Simulation summary

HSE06 on r2SCAN+rVV10 geometries run on tetragonal polymorph of ZrO₂ (P42/nmc) with 3.12% of its cation sites taken by Ga and 3.12% by Ta, fully relaxed, single Zr₃₀GaTaO₆₄ SQS (remark: the same calculation in r2SCAN+rVV10 missed its lab check) finished: energy referenced to the polar Pca21 structure = 16.5 meV per formula unit
r²SCAN run on tetragonal polymorph of ZrO₂ (P42/nmc) with 6.25% of its cation sites taken by Y and 6.25% by Nb, fully relaxed, single Zr₂₈Y₂Nb₂O₆₄ SQS (remark: the same calculation in r2SCAN+rVV10 missed its lab check) finished: energy referenced to the polar Pca21 structure = 13.4 meV per formula unit